At the RPBE level, interstitial F at the coincidence interface of Si-terminated NiSi2(111) with Ti-terminated TiN(111) (one solute atom per 0.88 nm², matched at 7:12 surface cells, rotated by 10.9°, TiN strained by -2.8% and -2.8%) (remark: the same calculation in r2SCAN missed its lab check; an idealized interface, with no sites tried inside the TiN; the conductor would break within itself first) shows a change in ideal work of separation per segregant atom, Rice-Wang thermodynamic model, segregant on the NiSi2 fracture surface (negative if embrittling) of -1.61 eV.
At the r2SCAN+rVV10//rev-vdW-DF2 level, the dissociation step *CH2C → *CH2 + *C on the (100) facet of TiN terminated by both N and Ti (remark: the same calculation in rev-vdW-DF2 missed its lab check; the surface itself rearranges; only an estimate, as no saddle converged; the top lies below the separated reactants or products) shows a barrier height from the adsorbed reactant to the transition state of 1.64 eV.
At the rev-vdW-DF2 level, the band of the skeletal bend at N bonded to two C and two Ru (mixed with the antisymmetric Ru-N stretch of N bonded to two C and two Ru; skeletal bend at Ru bonded to N and 9 Ru; the 2nd highest in wavenumber of 3 such; one mode per cell) at the reacting site before the step NMe2* + H* → HNMe2 (earlier: HNMe2 dissociates at a bond to H) on clean Ru(0001) surface (computational cell 1.0 nm² in area) (remark: not checked against measurements) shows an infrared intensity per cell for polarization perpendicular to the surface of 0.0 km/mol.
At the DFT-HSE06 level, Mg incorporated on the Sn sublattice in rutile SnO2 (P4_2/mnm) (charge -1, spin 1/2, about Cs symmetry, nucleus: Mg with 6 O at 2.02 to 2.20 Å, part of the defect, 2.2 Å from the atom with the most spin) shows a ²⁵Mg quadrupolar coupling constant CQ of 4.92 MHz, an electric field gradient asymmetry parameter of 0.06, a N↑ − N↓ in the atom's Voronoi cell of -0.004 electrons, an integrated s spin density inside the atomic PAW sphere of -0.001 electrons, a p-orbital spin population in the atom's PAW sphere of -0.001 electrons and an integrated d spin density inside the atomic PAW sphere of -0.001 electrons.
At the DFT-r2SCAN level, interstitial O in amorphous In-Ga-Zn oxide (In:Ga:Zn = 2:1:1) (at a site where it rests at charge 0 as a peroxide ion, with O bonded to Zn at 2.09 Å, Zn at 2.13 Å, In at 2.36 Å, and O bonded to Ga at 1.95 Å, Zn at 2.08 Å, In at 2.36 Å) (remark: a learned potential made the glass; not checked against measurements, and a related check on crystals missed; a single hole may be bound too weakly; one site in one model; includes a lasting rearrangement of the glass) shows a transition level ε(0/-1) measured down from the CBM of 0.62 eV, a transition level ε(-1/-2) measured down from the CBM of 0.95 eV, an acceptor ionization energy (0/-1) of 0.70 eV and a transition level ε(-1/-2) measured from the VBM of 0.37 eV.
At the ωB97M-V//ωB97X-D3(BJ) level, gaseous SF5CF2 (remark: not checked against measurements) shows an adiabatic ionisation potential (AIP) of 8.97 eV.
According to LAK on r2SCAN geometries, an In atom (bonded to 5 O and 1 H; to 6 O without the defect; 1.96 Å from the defect) at an O vacancy holding one H (charge -1; as H on metal; the missing O was bonded to 3 In; nearest metals In at 1.4 Å, In at 1.9 Å, In at 2.3 Å, In at 3.1 Å and In at 3.8 Å) in In2O3 in the amorphous state (remark: such values missed their lab check, which had only other elements; a learned potential made the glass; metals trap two of the electrons, and in HSE06 such forms are almost never as stable as charge +1) has an indium-115 quadrupolar coupling C_Q of 290 MHz.
At the r2SCAN+rVV10//rev-vdW-DF2 level, an adlayer of atomic Cl on Mo(321) (1.11 nm² cell) (remark: a forced packing, past saturation) shows an average formation energy per adsorbed species at 16.2 per square nanometre, relative to Cl2 in the gas phase of -1.87 eV.